Q: What does r²SCAN+rVV10 give for Ba in place of Al at the 180° domain wall on (10-10) in wurtzite AlN (the zigzag inversion boundary IDB*, charge -1, one defect per 93 Å² of wall)?
A: The distance from Ba to its nearest bonded neighbor at the lowest-energy domain-wall site is 2.39 Å, the Bader atomic charge of Ba in the minimum-energy configuration at the domain wall is 1.26 e, the d_min(Ba) in the preferred domain is 2.38 Å and the net atomic charge of Ba from Bader analysis, preferred domain is 1.26 e.